Calculated properties

formula & symmetry & case & method & remark & result \\
\hline
amorphous InGaZnO$_{4}$ quenched at 270 K/ps & - & O atom (bonded to 1 In, 2 Ga and 1 Zn; 3.85 Å from the defect) at an O vacancy holding one H (charge +1; as H on metal; the missing O was bonded to 2 In, 1 Ga and 1 Zn; nearest metals In at 2.0 Å, Zn at 2.2 Å, In at 2.8 Å, Ga at 3.3 Å and Ga at 3.5 Å) & r2SCAN & such values missed their lab check; a learned potential made the glass; includes a lasting rearrangement of the glass & quadrupole coupling C_Q of ¹⁷O 3.01 MHz; field-gradient asymmetry η 0.44 \\
MnP-type NiSi & Pnma & H migration by the interstitial mechanism, path: the lowest for long-range travel along one line & PBEsol & not checked against measurements & lowest principal value of the saddle's elastic dipole less the ground state's orientation average (positive if it expands the crystal) -1.1 eV; middle principal value of the saddle's elastic dipole less the ground state's orientation average (positive if it expands the crystal) 1.1 eV; highest principal value of the saddle's elastic dipole less the ground state's orientation average (positive if it expands the crystal) 5.4 eV \\
SiI$_{3}$OCH(CH$_{3}$)$_{2}$ adsorbed on C54-TiSi$_{2}$(111) with Si termination & - & - & rev-vdW-DF2 & - & shortest bond from adsorbate I to surface Ti 3.18 Å; C-C bond length within the adsorbate 1.52 Å; C-O bond length within the adsorbate 1.47 Å; O-Si bond length within the adsorbate 1.62 Å; longest Si-I bond length within the adsorbate 2.56 Å \\
α-quartz SiO$_{2}$(0001) (9.7 geminal silanols per nm²) with adsorbed C$_{2}$H$_{4}$ & - & coverage 0.70 per nm², intact & r2SCAN+rVV10 & - & shortest nonbonded distance from adsorbate H to surface O 2.78 Å; largest change in C-C bond length on adsorption 0.001 Å; largest change in C-H bond length on adsorption -0.001 Å \\
surface reaction CCHCHCHCC_ads → CCHCHCHC_ads + C$_{ads}$ over Ir(111) & - & - & RPBE//rev-vdW-DF2 & not checked against measurements & reaction energy (each species adsorbed separately) -0.23 eV \\
oxygen-deficient ferroelectric o-phase HfO$_{2}$ (Pca2_1), uncompensated, O-site vacancy fraction 6.25% & - & stress-free, Hf32O60 cell, uniform polarization reversal with the polar and spacer layers swapping roles & HSE06 on r2SCAN+rVV10 geometries & not checked against measurements & switching barrier 68.2 meV per formula unit \\
Sr-Ge co-doped wurtzite GaN with 8.33% Sr and 8.33% Ge on the cation sites & - & stress-free, one quasi-random Ga40Sr4Ge4N48 cell, single domain & r2SCAN & not checked against measurements & piezoelectric constant e33 0.71 C/m²; piezoelectric constant e31 -0.29 C/m²; piezoelectric constant e15 -0.32 C/m²; piezoelectric constant e31,f of a clamped film -0.51 C/m² \\
aqueous cleavage of the Si-O bond of Si(OH)F2-OSiH3 (a cluster model of SiO2) by water (helped by NH4⁺) & - & 3 further explicit waters, etchant at 1 mol/L, associative path & ωB97M-V/C-PCM//B3LYP-D4 & this method missed its lab check; the change with temperature is unreliable & log10 of the Eyring rate per bond in s⁻¹ (80 °C, 1 mol/L of etchant) 2.6 \\
hydroxylated α-Al2O3(0001), with 15.3 bridging OH per nm² & - & F atom (in C2F3O2; bonded to C; accepting an H bond from O; one of 3 alike) of the adsorbed product of the step OH* + CF3COOH → O2CCF3* + H2O, coverage 0.73 per nm² & r2SCAN ΔSCF on r2SCAN+rVV10 geometries & its lab check passed, but had no case like this; the product may have lower forms & core-level F 1s binding energy (from the vacuum level of the adsorbate-free surface, calibrated to one measured line) 692.52 eV \\
vacancy–substitutional complex V_Te–Zr_Mo in a freestanding 2H-MoTe$_{2}$ sheet & - & - & HSE06 & a lower bound, as the guest's own compounds aren't counted; not checked against measurements & formation energy when neutral (Mo-rich, with Zr from hcp Zr) 0.73 eV; formation energy when neutral (Te-rich, with Zr from hcp Zr) 0.24 eV \\
non-crystalline In–Ga–Zn oxide with [In]:[Ga]:[Zn] = 2:1:1 & - & O atom (bonded to 2 In and 2 Zn; 3.95 Å from the defect) at an O vacancy (charge 0; the missing O was bonded to 2 In and 1 Ga; nearest metals Ga at 1.6 Å, In at 1.9 Å, In at 2.6 Å, Zn at 2.7 Å and Zn at 2.9 Å) & LAK on r2SCAN geometries & such values missed their lab check; a learned potential made the glass & quadrupole coupling C_Q of ¹⁷O -3.41 MHz \\
nickel monoaluminide (NiAl) & Pm$\bar{3}$m, #221 & [011]-oriented step edge on the aluminum-terminated (100) face, unreconstructed, one layer high & LDA on rescaled PBEsol geometries & the same calculation in r2SCAN+rVV10 missed its lab check; not converged with the slab's thickness or the k-mesh; sensitive to numerical error, as the lowest step costs so little & ratio of step energies (this one's per length to that of the step along [010]) 7.57 \\
WO⁻ + H dissociation channel of isolated W(O)H⁻ & - & - & ωB97M-V//ωB97X-D3(BJ) & not checked against measurements & dissociation energy at 0 K 3.16 eV \\
the gas-phase dissociation SnF(NH2)2 → SnF(NH2) + NH2 & - & - & CCSD(T)//ωB97X-D3(BJ) & not checked against measurements & bond dissociation energy at 0 K 1.10 eV \\
gaseous Hf(NMe2)3(OiPr)⁺ & - & doublet, cation of: tris(dimethylamido)(isopropoxo)hafnium & ωB97X-D3(BJ) & - & zero-point energy 9.354 eV \\
SiI$_{4}$ on 1 ML H-capped Si(111) (one H atop each top Si) & - & coverage 0.87 per nm², intact & r2SCAN+rVV10 & - & deformation energy of the surface 0.00 eV; deformation energy of the adsorbate 0.00 eV; interaction energy of the deformed adsorbate and surface -0.41 eV; nonlocal dispersion term of the adsorption energy -0.34 eV; zero-point energy change on adsorption 0.01 eV; highest harmonic wavenumber of the adsorbate 407 cm-1 \\